{"compound": "AgAlSeS", "space_group": "I2_12_12_1, No. 24", "system": "-1% equibiaxial strain in (001)", "method": "DFT (PBE)", "ΔE vs. the undeformed cell [meV atom⁻¹]": 0.857, "avg. in-plane stress (+ = tension) [GPa]": -0.576}
{"compound": "In5GaAsP2Sb3", "space_group": "Pm, No. 6", "system": "applied [010]–[001] shear of +3.6%", "method": "DFT (PBE)", "ΔE vs. the undeformed cell [meV atom⁻¹]": 2.513, "shear stress [GPa]": 0.733}
{"compound": "zinc-blende ZnS", "system": "+2% equibiaxial strain in (111)", "method": "Stillinger-Weber (force field)", "ΔE vs. the undeformed cell [meV atom⁻¹]": 4.576, "avg. in-plane stress (+ = tension) [GPa]": 1.882}
{"compound": "Ni3S2", "space_group": "R32, No. 155", "system": "-1.6% [11-20] uniaxial strain", "method": "PET-OMAD-S (machine-learned potential)", "ΔE vs. the undeformed cell [meV atom⁻¹]": 1.589, "uniaxial stress (tension positive) [GPa]": -2.495}
{"compound": "Pd2Ni2GeSi3", "space_group": "Pm", "system": "-1% biaxial strain in the (001) plane", "method": "MACE-MPA-0 (machine-learned potential)", "ΔE vs. the undeformed cell [meV atom⁻¹]": 1.758, "avg. in-plane stress (+ = tension) [GPa]": -2.085}
{"compound": "PdIr", "space_group": "R-3m, No. 166", "system": "+2.4% equibiaxial strain in (0001), other strain components zero", "method": "PET-OMat-S (machine-learned potential)", "ΔE vs. the undeformed cell [meV atom⁻¹]": 28.19, "avg. in-plane stress (+ = tension) [GPa]": 11.79}
{"compound": "Li8HfO6", "space_group": "R-3, No. 148", "system": "-1.5% equibiaxial strain in (0001)", "method": "MACE-MPA-0+D3(BJ) (machine-learned potential)", "ΔE vs. the undeformed cell [meV atom⁻¹]": 2.902, "avg. in-plane stress (+ = tension) [GPa]": -3.648}
{"compound": "Ga5AlP6", "space_group": "Pm, No. 6", "system": "+3% equibiaxial strain in (001)", "method": "PET-OMat-S (machine-learned potential)", "ΔE vs. the undeformed cell [meV atom⁻¹]": 19.61, "avg. in-plane stress (+ = tension) [GPa]": 4.769}
{"compound": "Sn4GeS5Se5", "space_group": "P3m1, No. 156", "system": "-2% [11-20] uniaxial strain", "method": "PET-OMat-S+D3(BJ) (machine-learned potential)", "ΔE vs. the undeformed cell [meV atom⁻¹]": 2.829, "uniaxial stress (tension positive) [GPa]": -1.912}
{"compound": "PdNi3Ge4", "space_group": "Pm, No. 6", "system": "+2% [010] uniaxial strain", "method": "SevenNet-0 (machine-learned potential)", "ΔE vs. the undeformed cell [meV atom⁻¹]": 0.516, "uniaxial stress (tension positive) [GPa]": 0.619}
{"compound": "In3GaSe3S", "system": "2D sheet, in-plane ε_xx = ε_yy = -2.4%", "method": "DFT (PBE)", "ΔE vs. the undeformed cell [meV atom⁻¹]": 10.17, "mean in-plane stress (σ_xx + σ_yy)/2 (negative in compression) [N/m]": -1.901}
{"compound": "TlGaTe2", "space_group": "I4/mcm", "system": "-4.5% uniaxial strain along [001]", "method": "DFT (LDA)", "ΔE vs. the undeformed cell [meV atom⁻¹]": 12.30, "uniaxial stress (tension positive) [GPa]": -3.031}
{"compound": "LiScS2", "space_group": "R-3m, No. 166", "system": "-1% equibiaxial strain in (0001)", "method": "PET-OMAD-S+D3(BJ) (machine-learned potential)", "ΔE vs. the undeformed cell [meV atom⁻¹]": 1.574, "avg. in-plane stress (+ = tension) [GPa]": -1.560}
{"compound": "In2Ga2N3As", "space_group": "Pm, No. 6", "system": "-0.75% [100] uniaxial strain", "method": "PET-OMAD-S (machine-learned potential)", "ΔE vs. the undeformed cell [meV atom⁻¹]": 0.478, "uniaxial stress (tension positive) [GPa]": -1.318}
{"compound": "Ta2NbN3", "space_group": "Imm2, No. 44", "system": "-1.5% [010] uniaxial strain", "method": "PET-MAD-S 1.6 (machine-learned potential)", "ΔE vs. the undeformed cell [meV atom⁻¹]": 5.020, "uniaxial stress (tension positive) [GPa]": -10.16}
{"compound": "LaY5O9", "space_group": "Cm", "system": "+0.8% biaxial strain in the (001) plane", "method": "DFT (PBE)", "ΔE vs. the undeformed cell [meV atom⁻¹]": 1.337, "avg. in-plane stress (+ = tension) [GPa]": 1.968}